Simulation summary

Task: estimate the r²SCAN+rVV10 result for PtBi2 intermetallic (space group #139) (+2% biaxial strain in the (001) plane).
Answer: density of states within about 0.2 eV of the Fermi level 0.427 states/eV per atom and mean in-plane stress, positive in tension 1.656 GPa

Q: What does r²SCAN give for AuCu2Ti intermetallic (space group #216)?
A: The density of states within about 0.2 eV of the Fermi level is 0.804 states/eV per atom and the mean Fermi velocity is 3.347 10⁵ m/s.

Task: estimate the GGA-PBEsol result for IrCu2Al3 intermetallic (space group #42).
Answer: density of states within about 0.2 eV of the Fermi level 0.329 states/eV per atom

Task: estimate the GGA-PBEsol result for AlB2-type B2Y (+0.75% uniaxial strain along [1-100]).
Answer: density of states within about 0.2 eV of the Fermi level 0.321 states/eV per atom, mean Fermi velocity 6.122 10⁵ m/s, energy relative to the unstrained cell 0.636 meV/atom and uniaxial stress, positive in tension 2.694 GPa

Q: What does RPBE give for hexagonal FeGe (space group #191) (+3.6% shear strain between [0001] and [1-100])?
A: The density of states within about 0.2 eV of the Fermi level is 0.720 states/eV per atom, the spin polarisation near the Fermi level is -52.07 % and the largest spin moment on one atom is 1.378 μB.
When unstrained FeGe (hexagonal, P6/mmm) is measured, the ordered moment is 1.67 μB (for Fe, 4.2 K).

Q: What does r²SCAN give for Li3Ag3Sn2 intermetallic (space group #160) (+1% uniaxial strain along [1-100], other dimensions held)?
A: The density of states within about 0.2 eV of the Fermi level is 0.246 states/eV per atom, the energy relative to the unstrained cell is 0.433 meV/atom and the uniaxial stress, positive in tension is 1.047 GPa.

Q: What does SCAN give for LaIrSi3 (lanthanum iridium silicide) (space group #107)?
A: The density of states within about 0.2 eV of the Fermi level is 0.299 states/eV per atom.

Task: estimate the WC result for Fe6CoNi intermetallic (space group #123).
Answer: density of states within about 0.2 eV of the Fermi level 0.872 states/eV per atom, spin polarisation near the Fermi level -33.79 % and largest spin moment on one atom 2.577 μB

Q: What does GGA-PBE give for PPbSbZn2 (space group #99) (at 3 GPa)?
A: The density of states within about 0.2 eV of the Fermi level is 0.409 states/eV per atom.

Task: estimate the r²SCAN result for GaGeSbTe4 (space group #119).
Answer: density of states within about 0.2 eV of the Fermi level 0.421 states/eV per atom

Q: What does rVV10 give for Mo (space group #225)?
A: The density of states within about 0.2 eV of the Fermi level is 1.355 states/eV per atom and the mean Fermi velocity is 5.127 10⁵ m/s.

Q: What does LDA (VWN) give for HgPbSTe (space group #123)?
A: The density of states within about 0.2 eV of the Fermi level is 0.354 states/eV per atom and the mean Fermi velocity is 6.672 10⁵ m/s.